First-principles data

| formula | symmetry | system | functional | result |
|---|---|---|---|---|
| TaRuAl | Cmcm, orthorhombic | - | PBEsol | lowest ω_opt(Γ) (< 0 if imaginary) 106.6 cm-1; electron-phonon coupling strength λ 0.592; mean free path of electrons at 300 K 5.201 nm |
| Pb6CdSe7 | I4/mmm | - | PBEsol | lowest ω_opt(Γ) (< 0 if imaginary) -46.38 cm-1 |
| Ge3Si7 | Imm2, orthorhombic | +0.5% uniaxial deformation along [010] | HSE06 | lowest ω_opt(Γ) (< 0 if imaginary) 85.04 cm-1 |
| TiAl3-type Pd3In | I4/mmm, tetragonal | +2.25% uniaxial deformation along [110] | PET-OMat-S (machine-learned potential) | lowest ω_opt(Γ) (< 0 if imaginary) 121.8 cm-1 |
| KTlSn2Br6 | R3 | - | SOGGA | lowest ω_opt(Γ) (< 0 if imaginary) 33.25 cm-1 |
| YPd | Cmcm, orthorhombic | +1.2% uniaxial deformation along [010] | r2SCAN | lowest ω_opt(Γ) (< 0 if imaginary) 91.17 cm-1 |
| SrPt2Ag3 | P6/mmm | - | r2SCAN | lowest ω_opt(Γ) (< 0 if imaginary) 52.38 cm-1 |
| Sc2IrAg | P4/mmm | - | PBEsol | lowest ω_opt(Γ) (< 0 if imaginary) 49.99 cm-1 |